DFT results

ωB97M-V//r²SCAN+rVV10 predicts that the reaction Sn* + F* + H2O(g) → Sn(OH)* + HF(g) at a top Sn atom (originally bonded to 6 F) on SnF4(001) (1.65 nm² cell) (remark: not checked against measurements) has a ligand uptake energy (negative = exothermic) of 0.00 eV.
optB88-vdW//rev-vdW-DF2 predicts that (CH3)3CNH2(ads) on PhEt/Mo(110) (PhEt coverage 1.7 nm⁻²) (1.75 nm² cell, PhEt: ethylbenzene) (remark: the same calculation in rev-vdW-DF2 missed its lab check on clean surfaces; the search may have missed a lower arrangement of the layer; the clean surface's cell may differ in width) has a ΔE_ads relative to the clean surface (positive = weaker adsorption) of 0.11 eV.
HSE06//r²SCAN+rVV10 gives the reaction O(surface) + 2 HF(g) → 2 F(surface) + H2O(g) on rearranged form of bare monoclinic ZrO2(001), after replacing 5.6 O per nm² by 2 F each (1.07 nm² cell) (remark: not checked against measurements) a mean differential reaction energy over the range from zero to this coverage of -2.14 eV and a mean energy of reaction for raising the coverage from 2.8 per nm² to this value of -1.77 eV.
GGA-PBEsol predicts that the band of the antisymmetric C-H stretch of CH2 bonded to two C (mixed with the antisymmetric C-H stretch of CH2 bonded to C and Si; one mode per cell) at the reacting site before the step O-H* + O-Si(nPr)Cl2* → (O)2Si(nPr)Cl* + HCl (earlier: Si(nPr)Cl3 binds at O-H and loses Cl as HCl) on amorphous SiO2 with 4.1 OH/nm² (computational cell 1.5 nm² in area) (remark: not checked against measurements; one small patch, and a learned potential made the glass; rough, from few k-points) has a sum of the two in-plane components of the infrared intensity per cell of 0.7 km/mol.
optB88-vdW//rev-vdW-DF2 gives the surface reaction HI(ads) + F(ads) → HF(ads) + I(ads) on Ru(0001) bearing 11.8 preadsorbed F per nm² (slab area 1.02 × 10⁻¹⁴ cm² per cell) (remark: not checked against measurements; an adsorbed state may be short-lived) a reaction energy with each species adsorbed separately of -1.91 eV.
HSE06 hybrid DFT predicts that Ta on Al's site in α-Al2O3 (R-3c) (charge +1, spin 1/2, about C1 symmetry, nucleus: Al with 6 O at 1.85 to 1.98 Å, 3.59 Å from the atom with the most spin) has a ²⁷Al C_Q of 1.76 MHz, a η_Q of 0.36, a net spin within the atom's Voronoi cell of 0.004 electrons, a site-projected net spin of s character (PAW sphere) of 0.002 electrons, a PAW-sphere p spin population of the atom of 0.002 electrons and a d-projected spin magnetization within the atom's PAW sphere of 0.001 electrons.
r²SCAN+rVV10//rev-vdW-DF2 predicts that the reaction C2H5* → CH3* + CH2* on Mo/Si-terminated tetragonal MoSi2(110) (remark: not checked against measurements) has a reaction energy with each species adsorbed separately of -0.13 eV.
r2SCAN meta-GGA gives La in solid solution in Ni2Si (No. 62) (chemical potentials bounded by the elemental phases or spontaneous vacancy formation, competing compounds not considered) (remark: this method missed its lab check; this route is in doubt) an equilibrium E_a for Ni-vacancy-assisted diffusion from the ground-state site, Ni-rich of 4.25 eV and a Si-rich equilibrium activation enthalpy of diffusion via V_Ni, with its most stable site as the zero of energy of 1.09 eV.
r²SCAN+rVV10 gives I41/amd TiO2 (anatase) as a freestanding (101) slab 6 cation layers thick (2×1 cell, bare, doped with 1 N for O and 1 F for O per 39 Å² cell, dopants in the second cation layer) (remark: not checked against measurements) a nitrogen dissolution energy (HF + NH3 in, H2O out) of 1.504 eV per N and an E_vac offset change vs. undoped film (dopant-side face − far face) of -0.18 eV.
harmonic transition-state theory on r²SCAN+rVV10//rev-vdW-DF2 predicts that SiH3N(CH3)2* dissociation into SiH2N(CH3)2* and H* on the Si-terminated (112) surface of tetragonal WSi2 with 6.4 preadsorbed Br atoms per nm² (slab area 1.24 × 10⁻¹⁴ cm² per cell) (remark: the same calculation in rev-vdW-DF2 missed its lab check on clean surfaces' barriers; the surface itself rearranges; the layer has a lower arrangement that the search missed; the layer rearranges into a higher form than its reference, and a lower one may exist; DFT didn't follow the whole path; may be too fast, as any rise to the separated fragments isn't counted) has a log₁₀ of the forward rate constant k_f (s⁻¹) at 200 °C of 0.1, a log₁₀ of the forward rate constant k_f (s⁻¹) at 300 °C of 1.8 and a log₁₀ of the forward rate constant k_f (s⁻¹) at 400 °C of 3.0.
r²SCAN+rVV10 predicts that a short-circuited metal-ferroelectric-metal capacitor with (001)-oriented Pca21 Hf0.5Zr0.5O2 and RuAl(110) electrodes (8 cation planes thick, ordered alloy, CsCl-type RuAl strained to fit the film, abrupt single-domain model, polarization counted from cubic fluorite, with 1/2 O added and 1/2 H added for each outermost cation at its top interface, polarized away from the top interface, planes counted from the interface that the polarization points away from) (remark: not checked against measurements) has a layer-projected DOS at the Fermi energy, cation layer 1 of 0.022 per eV per cation, a layer-projected DOS at the Fermi energy, cation layer 2 of 0.0016 per eV per cation, a layer-projected DOS at the Fermi energy, cation layer 3 of 9.8e-05 per eV per cation, a layer-projected DOS at the Fermi energy, cation layer 4 of 8.7e-06 per eV per cation, a layer-projected DOS at the Fermi energy, cation layer 5 of 4.2e-05 per eV per cation and a layer-projected DOS at the Fermi energy, cation layer 6 of 0.00045 per eV per cation.
rev-vdW-DF2//r²SCAN+rVV10 gives Hf(NMe2)4 adsorbed on GaN(10-10), with one NH2 on each top Ga and one H on each top N (molecularly adsorbed at 1.01 per nm²) (remark: not checked against measurements) a ΔE_ads (negative means binding) of -0.92 eV.
HSE06-D3(BJ)//r²SCAN+rVV10 gives the etch step (*Si)2SiCl2 + Cl2(g) → (*Si)SiCl3 + *SiCl (Cl2 breaking the Si-Si back bond; once the site has reacted with 1 Cl2) on Si0.5Ge0.5(100)-(2×1), with one Cl on each dimer atom (at the Si that starts bonded to Cl at 2.04, Cl at 2.06, Si at 2.33 and Si at 2.33 Å, whose 2.33 Å bond breaks, 1.22 nm² cell) (remark: not checked against measurements; includes the strain of a crowded layer; one random arrangement of the alloy) an adsorption energy of the pre-reaction complex (negative if exothermic) of -0.21 eV and a product energy relative to the separated reactants of -2.60 eV.
DD-r²SCAN predicts that Mg on Si's site in 3C-SiC (F-43m) (net spin 3 μB at charge +1 and 2 μB at charge 0) (remark: such barriers missed their lab check, and real ones can be far lower) has a Marcus activation energy for electron capture by the defect in charge state +1 of 1.93 eV and a hole capture barrier from Marcus theory (initial charge state 0) of 0.05 eV.
r2SCAN meta-GGA predicts that the Al_Y–F_O center in C-type Y2O3 (defect charge -1, Y site with CN = 6, host d(Y–O) = 2.25–2.33 Å) (remark: such values missed their lab check) has an initial-state ΔBE(O 1s) vs. defect-free crystal (single atom at r = 2.0 Å from defect center) of -0.07 eV, an initial-state ΔBE(O 1s) vs. defect-free crystal (single atom at r = 2.2 Å from defect center) of -0.07 eV, an initial-state ΔBE(O 1s) vs. defect-free crystal (single atom at r = 2.5 Å from defect center) of -0.13 eV, an initial-state ΔBE(O 1s) vs. defect-free crystal (single atom at r = 2.6 Å from defect center) of -0.71 eV, an initial-state ΔBE(O 1s) vs. defect-free crystal (single atom at r = 2.7 Å from defect center) of -0.75 eV and an initial-state O 1s core-level binding-energy shift relative to the perfect crystal (single atom 3.8 Å from the defect center, lower value of the 2 inequivalent sites at that distance) of -0.15 eV.
r2SCAN meta-GGA gives an H atom (neighbours Ga at 1.80 Å (which has 4 O), In at 2.09 Å (5 O), In at 2.38 Å (5 O); nearest O at 2.51 and 2.54 Å) at interstitial H (charge -1; as H on metal; nearest metals Ga at 1.8 Å, In at 2.1 Å, In at 2.4 Å, In at 3.3 Å and Ga at 3.5 Å) in amorphous In-Ga oxide (In:Ga = 1:2) (remark: such values missed their lab check, which had only other elements; a learned potential made the glass; usually not the lowest form at this charge; includes a lasting rearrangement of the glass) a ²H quadrupole coupling C_Q (eQV_zz/h) of 0.043 MHz and an asymmetry parameter η of the electric field gradient tensor of 0.35.
RPBE on rescaled PBEsol geometries predicts that the (7 5 -1) surface plane of Ir (No. 225) (non-reconstructed, misoriented from the (110) plane) (remark: not checked against measurements) has a work function of 4.82 eV.
r2SCAN meta-GGA gives F trapped at a vacancy in Zr (P63/mmc) (remark: not checked against measurements) a log₁₀(N_vac/N_host) for a trapped F fraction of 0.5 at T = 100 °C of -8.4, a log₁₀(N_vac/N_host) for a trapped F fraction of 0.5 at T = 400 °C of -5.0 and a log₁₀(N_vac/N_host) for a trapped F fraction of 0.5 at T = 800 °C of -3.5.
r2SCAN meta-GGA predicts that a Ga atom (bonded to 5 O; 2.50 Å from the defect) at interstitial H (charge +1; as a hydroxyl; nearest metals Ga at 2.4 Å, Ga at 2.5 Å, Ga at 2.5 Å, Zn at 2.6 Å and In at 3.1 Å) in amorphous 1:3:2 indium-gallium-zinc oxide (remark: such values missed their lab check; a learned potential made the glass) has a ⁷¹Ga quadrupolar coupling constant C_Q of 25.7 MHz and an asymmetry parameter η of the electric field gradient tensor of 0.08.
r2SCAN meta-GGA predicts that Sr interstitial in hydrogenated amorphous silicon (a-Si:H, 10 at.% H) (charge +2 e, most stable site in each amorphous cell, cell-averaged) (remark: this method missed its lab check; a learned potential made the glass) has a shortest interatomic distance from Sr of 2.44 angstrom.
GGA-PBEsol gives the band of the symmetric C-H stretch of CH3 bonded to Si (3 modes per cell) at the reacting site after the step SiMe3(NMe2) → SiMe3* + NMe2* on bare Ag(111) (1.2 nm² cell) (remark: the product may have lower forms) an avg. bond length (stretching bonds) of 1.106 angstrom.
ωB97M-V//ωB97X-D3(BJ) predicts that gaseous Re(CH3N(CH3)NH)Cl4 has a 2S + 1 of the lowest-energy spin state of 3.
harmonic transition-state theory on RPBE//rev-vdW-DF2 gives the reaction TiCpCl2* → TiCl2* + (Cp)* on Si/Ti-terminated C54-TiSi2(131) (axes a < b < c) (remark: the barrier may be too low, as DFT didn't follow the whole path; a much lower path may exist; DFT didn't follow the whole path) a log₁₀ of the forward rate constant k_f (s⁻¹) at 200 °C of -0.6, a log₁₀ of the forward rate constant k_f (s⁻¹) at 300 °C of 1.8, a log₁₀ of the forward rate constant k_f (s⁻¹) at 400 °C of 3.5 and a log10 of the reverse rate constant in s⁻¹ at 300 °C, per site at unit coverages of 0.3.
RPBE on r²SCAN geometries predicts that Pd on Ru's site in amorphous Ru72B28 (mean over sites) (remark: not checked against measurements; a learned potential made the glass) has a substitutional defect formation energy (bulk Pd and bulk Ru reservoirs) of 0.35 eV.
r²SCAN+rVV10 gives wurtzite AlN with In on 8.33% of the cation sites and La on 8.33% of the cation sites (stress-free, one quasi-random Al40In4La4N48 cell, uniform polarization reversal through the layered hexagonal structure) (remark: not checked against measurements) a polarization reversal barrier of 310.9 meV per formula unit, an energy difference between the reversed and initial states at fixed dopant positions of 3.5 meV per formula unit and a switched charge density along c divided by two (P_s) of 125.1 μC/cm2.
PBEsol on rescaled r²SCAN geometries gives a freestanding NW (wire axis ∥ [110], D = 1.28 nm) of HfN (No. 225) (36 atoms/cell, cell formula Hf18N18) (remark: this method missed its lab check on elements' work functions) a work function Φ of 3.71 eV.
ωB97M-V/C-PCM//B3LYP-D4 gives In–O bond cleavage in In(OH)2(H2O)-OIn(OH)2(H2O) (In2O3 cluster model) by HF2⁻ and NH4⁺ in aqueous solution (3 more waters included explicitly, 1 mol dm⁻³ etchant with its components already associated, metal first takes up the new ligand) (remark: this method missed its lab check; the change with temperature is unreliable; the metal has fewer neighbors than in many solids, so may react far more easily than its film; the metal may hold too few waters; ωB97M-V's barriers on metals are below measured ones; forms with a further bridge, which can be much lower, were left out) a log10(k_Eyring/s⁻¹) per bond at 80 °C with 1 mol/L pre-associated etchant of 3.2.
B3LYP-D4/C-PCM predicts that the second intermediate in the aqueous cleavage of the Si-O bond of SiF3-OAl(OH)3⁻ (a cluster model of a silicate of Al) by HF2⁻ (3 further explicit waters, etchant at 1 mol/L, associative path; at this point: adduct) (remark: continuum solvation is poor at so high a charge) has a Si-O bond distance (bond to the leaving group) of 1.826 angstrom.
r²SCAN+rVV10 predicts that Ru/Pt(111) (single Ru adatom, 0.25 ML I) (remark: this method missed its lab check on metal adatoms; the adatom is metastable, as it's lower once it enters or rearranges the surface; functionals disagree on its spin; the slab's magnetism may be an artefact; the added element's arrangement is assumed) has an atomic adsorption energy with respect to the isolated atom (negative means binding) of -5.398 eV.
HISS predicts that Ti on Hf's site near the interface of monoclinic HfO2(001) on amorphous SiO2 (distance from interface 2 into m-HfO2: 0.8 Å, site bonded to 7 oxygen atoms) (remark: one site in one model; the same calculation in HSE06 missed its lab check) has a defect level (0/-1) measured from the valence band edge of monoclinic HfO2 of 4.81 eV.
LAK on r²SCAN geometries predicts that an O atom (bonded to 2 Ga and 1 Zn; 3.11 Å from the defect) at an O vacancy (charge 0; the missing O was bonded to 3 Ga; nearest metals Ga at 1.4 Å, Ga at 2.2 Å, Ga at 2.8 Å, Zn at 3.3 Å and Ga at 3.3 Å) in Ga-Zn-O in the amorphous phase (Ga:Zn at. ratio 2:1) (remark: such values missed their lab check; a learned potential made the glass) has a ¹⁷O quadrupolar coupling constant C_Q of 4.17 MHz.
HSE06 ΔSCF on r²SCAN geometries predicts that an In atom (neighbours O at 2.13, 2.16, 2.19, 2.25 and 2.27 Å; H at 1.92 Å; nearest metal Zn at 3.20 Å; 1.92 Å from the defect) at an O vacancy holding two H (charge +2; as one H on metal and a hydroxyl; the missing O was bonded to 3 In and 1 Zn; nearest metals In at 2.1 Å, In at 2.1 Å, Zn at 2.5 Å, In at 2.6 Å and Zn at 3.2 Å) in amorphous 2:1:3 indium-gallium-zinc oxide (remark: not checked against measurements; a learned potential made the glass; without the cell's charged background, about 0.2 eV higher per unit of positive charge) has a ΔBE(In 3d) relative to the In mean in the defect-free film of 0.37 eV.